Computed values

According to r2SCAN meta-GGA, SrLa<sub>2</sub>Ta<sub>2</sub>N<sub>6</sub> (I4/mmm) has a magnetic moment of 0.00 μB per atom. At the r2SCAN+rVV10 level, Na<sub>2</sub>RuONBr<sub>5</sub> (Pnma) shows a magnetic moment of 0.00 μB per atom. At the r2SCAN+rVV10 level, InTeCl (C2/m) shows a magnetic moment of 0.00 μB per atom. At the DFT (PBE) level, Nb<sub>2</sub>HTe<sub>4</sub> (R3m) shows a magnetic moment of 0.00 μB per atom. According to r2SCAN+rVV10, K<sub>2</sub>HgTiO<sub>4</sub> (Amm2) has a magnetic moment of 0.00 μB per atom. At the r2SCAN+rVV10 level, CuSi<sub>2</sub>P<sub>3</sub> (Imm2) shows a magnetic moment of 0.00 μB per atom. At the r2SCAN meta-GGA level, HfZrTc (Cmcm) shows a magnetic moment of 0.00 μB per atom. According to r2SCAN meta-GGA, half-Heusler MgNiBi (F-43m) has a magnetic moment of 0.00 μB per atom. According to r2SCAN+rVV10, SrSnSb<sub>2</sub> (P4/mmm) has a magnetic moment of 0.00 μB per atom. At the r2SCAN+rVV10 level, KVBr<sub>6</sub> (Pa-3) shows a magnetic moment of 0.00 μB per atom. According to r2SCAN+U, alpha-FeF<sub>3</sub> has a magnetic moment of 0.00 μB per atom. According to r2SCAN meta-GGA, Ag<sub>2</sub>ZrCl<sub>6</sub> (P-31m) has a magnetic moment of 0.00 μB per atom. According to r2SCAN meta-GGA, Ba<sub>4</sub>PtBiP (P4/mmm) has a magnetic moment of 0.00 μB per atom. At the DFT (PBE) level, Nb<sub>2</sub>B<sub>2</sub>C (R-3m) shows a magnetic moment of 0.00 μB per atom. At the r2SCAN+rVV10 level, BeSn(PO<sub>4</sub>)<sub>2</sub> (P-4) shows a magnetic moment of 0.00 μB per atom. According to r2SCAN meta-GGA, cubic perovskite RbCaH<sub>3</sub> has a magnetic moment of 0.00 μB per atom. At the r2SCAN meta-GGA level, Ca3PtAu4 (P-6) shows a magnetic moment of 0.00 μB per atom. At the rev-vdW-DF2 level, CsInTeCl<sub>6</sub> (F-43m) shows a magnetic moment of 0.00 μB per atom. At the r2SCAN+rVV10 level, Cs2NaBiBr6 (P-3m1) shows a magnetic moment of 0.00 μB per atom. At the r2SCAN meta-GGA level, Co4As3P9 (R3) shows a magnetic moment of 0.00 μB per atom. According to DFT (PBEsol), La<sub>2</sub>CI (P6<sub>3</sub>/mmc) has a magnetic moment of 0.00 μB per atom. At the r2SCAN+rVV10 level, Zr<sub>2</sub>SnO<sub>6</sub> (C2/m) shows a magnetic moment of 0.00 μB per atom. According to r2SCAN+rVV10, PbZn<sub>2</sub>PI<sub>3</sub> (Pm) has a magnetic moment of 0.00 μB per atom. At the r2SCAN meta-GGA level, Ba<sub>2</sub>Cu<sub>2</sub>Ga (P-3m1) shows a magnetic moment of 0.00 μB per atom. At the r2SCAN+rVV10 level, β-LiPb shows a magnetic moment of 0.00 μB per atom. According to HSE06 hybrid DFT, LiCaFeAs2 (P21/c) has a magnetic moment of 0.00 μB per atom. According to r2SCAN meta-GGA, Yb<sub>2</sub>O<sub>2</sub>(CN<sub>2</sub>) (P-3m1) (remark: the magnetic order is undecided) has a magnetic moment of 0.29 μB per atom. According to r2SCAN+rVV10, MoTe<sub>4</sub>Br (P-1) has a magnetic moment of 0.00 μB per atom. According to r2SCAN meta-GGA, LiBeBN<sub>2</sub> (Pmm2) has a magnetic moment of 0.00 μB per atom. According to r2SCAN+rVV10, ZnGeSbP (Pna21) has a magnetic moment of 0.00 μB per atom. At the r2SCAN+D4 level, Sb<sub>4</sub>Br<sub>3</sub> (P-3) shows a magnetic moment of 0.00 μB per atom. At the r2SCAN+rVV10 level, Pt<sub>2</sub>Pb (I4/mmm) shows a magnetic moment of 0.00 μB per atom.